Crystal & Symmetry & Case & Functional & Remark & Ar–Al nearest-neighbour bond length for charge +4 [Å] & Ar–Al nearest-neighbour bond length for charge +2 [Å] & Ar–N nearest-neighbour bond length for charge +1 [Å] & Ar–Al nearest-neighbour bond length for charge 0 [Å] & Ar–Al nearest-neighbour bond length for charge -2 [Å] \\
\hline
GaAl$_{7}$N$_{8}$ (gallium aluminum nitride) & Cm, no. 8 & Ar$_\text{i}$ center, chemically ordered alloy & DD-RSH-CAM & this charge state isn't settled & 2.41 & 2.28 & 2.05 & 2.07 & 2.08 \\